Computed values

## bulk GaSb (F-43m) in which 3.12% of the antimony sites are occupied by tellurium (impurity density 5.5×10²⁰ cm⁻³), periodic array of neutral dopants, at the undoped r2SCAN+rVV10 lattice, no spin-orbit coupling
LAK on r²SCAN geometries results
remark: not checked against measurements
energy of the conduction valley at L relative to the band edge (undoped host): 0.126 eV
change on doping in the energy of the conduction valley at L relative to the band edge: 0.012 eV
energy of the conduction valley at 0.81 of the way from Γ to X relative to the band edge (undoped host): 0.455 eV
change on doping in the energy of the conduction valley at 0.81 of the way from Γ to X relative to the band edge: 0.028 eV

## MFM capacitor at V = 0 (film: Pca21 Hf$_{0.5}$Zr$_{0.5}$O$_2$ (001), both electrodes: Mo (110)), 8 cation planes thick, ordered alloy, bcc Mo strained to fit the film, single domain, polarization counted from cubic fluorite, with In in place of all the outermost cations and 1/2 O removed for each outermost cation at its top interface, polarized toward the top interface
PBEsol on r²SCAN+rVV10 geometries results
remark: the same calculation in HSE06 missed its lab check; an interface reacted
electron barrier (interface that the polarization points away from): 1.46 eV
electron barrier (interface that the polarization points toward): 2.02 eV
hole barrier (interface that the polarization points away from): 2.60 eV
hole barrier (interface that the polarization points toward): 2.03 eV

## splitting of surface-bound HI into hydrogen and iodine adatoms on the (111) face of iridium already carrying 7.8 CO per square nanometer, 1.03 nm² cell
r²SCAN+rVV10//rev-vdW-DF2 results
remark: the same calculation in rev-vdW-DF2 missed its lab check on clean surfaces' barriers; the layer rearranges into a higher form than its reference, and a lower one may exist; an adsorbed state may be short-lived; the saddle is mainly another motion than the bond's breaking
activation barrier from the adsorbed reactant: 0.03 eV

## alpha-quartz SiO$_2$ in P3$_2$21, C$_\text{Si}$-Zr$_\text{Si}$ pair, charge -1, spin 1/2, about C1 symmetry, nucleus: Si with 4 O at 1.60 to 1.62 Å, 2.54 Å from the atom with the most spin
r²SCAN on HSE06 geometries results
remark: a lower, rearranged state exists; the isotropic part lacks core polarization
isotropic ²⁹Si hyperfine coupling a: -22.2 MHz
axial ²⁹Si hyperfine coupling b (A∥ = a + 2b): -2.09 MHz

## HfO$_2$ in Pca2$_1$, W$_\text{Hf}$ center, charge +1, spin 1/2, about C1 symmetry, nucleus: W with 7 O at 1.93 to 2.20 Å, part of the defect and with the most spin
DD-PBE0 on HSE06 geometries results
remark: the electron may be partly the host's own
net spin on the atom (in its Voronoi cell): 0.751 electrons

## the reaction 2 Ni(iPr-dad)2(g) + 3 AlI3(g) → Ni2Al3(s) + 8 CH3CCH(g) + 8 HCN(g) + 15/2 H2(g) + 9 HI(g), iPr-dad: 1,4-diisopropyl-1,4-diazabutadiene
ωB97M-V with measured sublimation enthalpies and rev-vdW-DF2's formation energy of the solid results
remark: this method missed its lab check
reaction enthalpy at 298 K: 32.18 eV

## CH$_2$CH/Rh(100) adsorption system
RPBE//rev-vdW-DF2 results
remark: the same calculation in rev-vdW-DF2 missed its lab check
formation energy (against CH4(g) and H2(g)): 2.16 eV

## bare Ru(0001) surface, band of the torsion of CH3 bonded to three Ru (mixed with the rock of CH3 bonded to three Ru; one mode per cell) at the reacting site after the step SiMe3* → SiMe2* + Me* (earlier: SiMe3(NMe2) dissociates at its bond to NMe2), 1.0 nm² cell
r²SCAN+rVV10 results
remark: such values missed their lab check in r2SCAN+rVV10; the product may have lower forms
harmonic wavenumber: 482 cm-1
harmonic wavenumber with D in place of H: 341 cm-1